Computed values

We ran PBEsol on Ga<sub>5</sub>As<sub>4</sub>Sb (Cm, #8) (+1.5% uniaxial strain parallel to [010]) and found that its strain energy is 1.699 meV atom⁻¹ and its uniaxial stress (+ tensile, − compressive) is 1.493 GPa.
We ran PET-OMAD-S+D3(BJ) (machine-learned potential) on CsKPdF<sub>6</sub> (F-43m, #216) and found that its modulus of rigidity (Hill average) is 8.00 GPa, its Hill-averaged Young's modulus is 21.10 GPa, its elastic stiffness coefficient c<sub>11</sub> is 29.32 GPa, its elastic stiffness coefficient c<sub>12</sub> is 14.41 GPa and its elastic stiffness coefficient c<sub>44</sub> is 8.38 GPa.